Calculated properties

Ba2PtH6 (space group Cmce) by r²SCAN → atomic volume 14.5 Å³/atom
La-Pt-Au compound LaPtAu (space group Pnma) by r2SCAN+rVV10 → atomic volume 22.2 Å³/atom
SiS2 (space group P21/c) by rev-vdW-DF2 → calculated VBM–CBM gap 2.89 eV
MgCoNi$_{2}$B$_{2}$ (magnesium cobalt nickel boride) (space group P6$_{2}$) by r²SCAN → bulk modulus B 214 GPa
Sc$_{2}$AlSiB$_{2}$C$_{2}$ (space group P3m1) by r²SCAN → volumetric mass density 3.67 g/cm3, energy relative to competing phases 192 meV per atom, atomization energy per atom 5.96 eV/atom, total DOS at the Fermi energy 0.13 per eV per atom
AlB$_{3}$O$_{6}$ (space group C2) by diffusion Monte Carlo on cohesion (with LDA's fixed nodes) → diffusion Monte Carlo cohesive energy 6.61 eV/atom
Mn4O5 (space group P21/m) by r2SCAN+U → volumetric mass density 4.85 g/cm3, energy relative to competing phases 44 meV per atom, total DOS at the Fermi energy 0.03 per eV per atom
Pb$_{2}$ReO$_{4}$F$_{3}$ (space group Cc) by r2SCAN+rVV10 → atomic volume 14.9 Å³/atom
SrMnO$_{2}$ (strontium manganese oxide) (space group P2$_{1}$/m) by r2SCAN+U → volumetric mass density 5.11 g/cm3
PdSe$_{2}$Br$_{6}$ (space group P-1) by r2SCAN+rVV10 → volumetric mass density 4.55 g/cm3, energy relative to competing phases 4 meV per atom, atomization energy per atom 2.32 eV/atom
MnFe$_{3}$Ge$_{2}$ (manganese iron germanide) (space group P-62m) by r²SCAN → E$_{f}$ -0.06 eV/atom
Na$_{2}$MgBeH$_{6}$ (sodium magnesium beryllium hydride) (space group P-1) by r²SCAN → E$_{f}$ -0.27 eV/atom
K$_{2}$LaIO$_{6}$ (space group Fm-3m) by r2SCAN+rVV10 → atomic volume 15.2 Å³/atom
Hf-Rh-Pt compound HfRhPt (space group P4/nmm) by r²SCAN → E$_{f}$ -0.83 eV/atom
BaI2 (space group Cmce) by GGA-PBE → volumetric mass density 3.61 g/cm3, energy relative to competing phases 31 meV per atom, atomization energy per atom 3.30 eV/atom [measured: BaI2 (Pnma): cohesive energy = 3.55 eV per atom (heats of formation); BaI2 (orthorhombic, Pnma): density = 5.15 g/cm³ (298 K)]
PtBaH6 (space group No. 148) by r2SCAN+rVV10 → net magnetic moment μ 0.00 Bohr magnetons per atom
MgB2Te2Cl2 (space group P3m1) by r2SCAN+rVV10 → atomic volume 21.5 Å³/atom
ClF (space group Cm) by r2SCAN+rVV10 → atomic volume 20.7 Å³/atom
AuInTe$_{2}$ (gold indium telluride) (space group I-42m) by r2SCAN+rVV10 → modulus of rigidity (G) 8.9 GPa, modulus of elasticity in tension 23.7 GPa
PNH$_{3}$Cl$_{3}$ (space group Pmn2$_{1}$) by r2SCAN+D4 → calculated VBM–CBM gap 3.40 eV
Fe$_{3}$O$_{4}$ (iron oxide) (space group C2/m) by r2SCAN+U → E$_{f}$ -1.64 eV/atom [measured: Fe3O4 (magnetite, Fd-3m): formation enthalpy = -1118.4 kJ/mol (298.15 K)]
CrTiV$_{3}$N$_{5}$ (chromium titanium vanadium nitride) (space group Amm2) by GGA-PBE → bulk modulus B 322 GPa
Ca3Co2O4Br2 (space group Immm) by r2SCAN+rVV10 → atomic volume 15.5 Å³/atom
CaO$_{6}$ (calcium oxide) (space group I4$_{1}$/amd) by r²SCAN → E$_{f}$ -0.74 eV/atom
CsYTe2 (space group P63/mmc) by r2SCAN+rVV10 → volumetric mass density 5.11 g/cm3, energy relative to competing phases -89 meV per atom, atomization energy per atom 4.21 eV/atom
NiF$_{3}$ (nickel fluoride) (space group C2/c), transition: Curie by r2SCAN+U fit to orders, Monte Carlo → T$_{C}$ (energy-mapping method) 189 K
Sr$_{3}$Fe$_{2}$O$_{5}$I$_{2}$ (space group I4/mmm), transition: Néel by r2SCAN linear response, mean field → T_N^MFA (linear response) 1143 K
Nd2O2Se (space group P-3m1) by r²SCAN (remark: 4f levels left out) → calculated VBM–CBM gap 2.50 eV
Cs-Pb-Sn compound CsPbSn (space group P1) by r²SCAN → E$_{f}$ -0.28 eV/atom
Sr$_{2}$PbSbO$_{6}$ (space group P2$_{1}$/c) by r²SCAN → volumetric mass density 6.85 g/cm3, energy relative to competing phases 42 meV per atom, atomization energy per atom 4.76 eV/atom, total DOS at the Fermi energy 0.19 per eV per atom
Hf(CN$_{2}$)$_{2}$ (space group C2/c) by r²SCAN → modulus of rigidity (G) 17 GPa, modulus of elasticity in tension 45 GPa
FeNbBr$_{6}$ (iron niobium bromide) (space group C2) by r2SCAN+U → atomic volume 31.1 Å³/atom